Computed values

W2 cluster on a (0001)-oriented α-Al$_{2}$O$_{3}$ substrate fluorinated to a surface density of 15.3 bridging F/nm², unreacted adsorbed state by rev-vdW-DF2 (remark: the same calculation in r2SCAN+rVV10 missed its lab check; the flat form isn't level) => energy of the heaped or upright form less the flat-lying form 0.01 eV
W_4 on single-layer MoS$_{2}$, unreacted adsorbed state by r²SCAN+rVV10 (remark: this method missed its lab check; rests on an intact structure that is metastable against reacting with the surface; the flat form isn't level) => energy of the heaped or upright form less the flat-lying form -1.21 eV
Au5 cluster adsorbed on the bare TiN(111) surface with Ti termination, unreacted adsorbed state by r²SCAN+rVV10 (remark: this method missed its lab check; the slab's magnetism may be an artefact) => energy of the heaped or upright form less the flat-lying form 1.18 eV
Au_4 on clean distorted-cubic TaN(100), unreacted adsorbed state by r²SCAN+rVV10 (remark: this method missed its lab check; the thin slab's layers came apart, and that gain counts as binding; a larger cell may hold a lower, longer shape; the slab's magnetism may be an artefact; a soft, vacancy-free slab, unlike the real crystal) => energy of the heaped or upright form less the flat-lying form 0.25 eV
Ta_2/α-cristobalite SiO$_{2}$(101) with 4.9 single Si–OH groups per nm², unreacted adsorbed state by HSE06+D3(BJ)//r²SCAN+rVV10 (remark: the same calculation in r2SCAN+rVV10 missed its lab check; may include a change of the surface itself; rests on an intact structure that is metastable against reacting with the surface) => energy of the heaped or upright form less the flat-lying form 0.50 eV
adsorbed tin cluster of 5 atoms on clean MgO(100), unreacted adsorbed state by rev-vdW-DF2 (remark: the same calculation in r2SCAN+rVV10 missed its lab check; the flat form isn't level) => energy of the heaped or upright form less the flat-lying form -0.24 eV
4-atom tantalum cluster on the (100) surface of copper, unreacted adsorbed state by r²SCAN+rVV10 (remark: this method missed its lab check) => energy of the heaped or upright form less the flat-lying form 1.39 eV
a 5-atom Mo cluster on monolayer WS2, unreacted with the surface by r²SCAN+rVV10 (remark: this method missed its lab check; rests on an intact structure that is metastable against reacting with the surface) => energy of the heaped or upright form less the flat-lying form -1.75 eV
m-HfO$_{2}$(-111)-supported Bi_2 cluster (bare support), unreacted adsorbed state by r²SCAN+rVV10 (remark: this method missed its lab check) => energy of the heaped or upright form less the flat-lying form 0.84 eV
Ag_3 adsorbed on pristine β-Si$_{3}$N$_{4}$(0001), unreacted adsorbed state by r²SCAN+rVV10 (remark: this method missed its lab check; the surface is metastable, as it has a lower form; the flat form isn't level) => energy of the heaped or upright form less the flat-lying form 1.26 eV
cluster of 6 Mo atoms on a 1L h-BN sheet, unreacted adsorbed state by PBEsol (remark: the same calculation in r2SCAN+rVV10 missed its lab check) => energy of the heaped or upright form less the flat-lying form -2.92 eV
6-atom iron cluster on the (0001) surface of ruthenium, unreacted adsorbed state by RPBE (remark: the same calculation in r2SCAN+rVV10 missed its lab check; its magnetic state differs between methods) => energy of the heaped or upright form less the flat-lying form 0.87 eV
adsorbed rhodium cluster of 5 atoms on clean RuAl(110), unreacted adsorbed state by RPBE (remark: the same calculation in r2SCAN+rVV10 missed its lab check; a larger cell may hold a lower, longer shape) => energy of the heaped or upright form less the flat-lying form 1.16 eV
a 6-atom Pd cluster on monolayer WSe2, unreacted with the surface by r²SCAN+rVV10 (remark: this method missed its lab check) => energy of the heaped or upright form less the flat-lying form -0.31 eV
3-atom Bi cluster on H-covered Si(100)-(2×1), each dimer atom bearing one H, unreacted adsorbed state by PBEsol (remark: the same calculation in r2SCAN+rVV10 missed its lab check; rests on an intact structure that is metastable against reacting with the surface) => energy of the heaped or upright form less the flat-lying form -0.07 eV
a 6-atom Ni cluster on monolayer MoSe2, unreacted with the surface by rev-vdW-DF2 (remark: the same calculation in r2SCAN+rVV10 missed its lab check; the flat form isn't level) => energy of the heaped or upright form less the flat-lying form -0.61 eV
adsorbed iridium cluster of 5 atoms on clean ZrN(100), unreacted adsorbed state by PBEsol (remark: the same calculation in r2SCAN+rVV10 missed its lab check; the flat form isn't level) => energy of the heaped or upright form less the flat-lying form -1.75 eV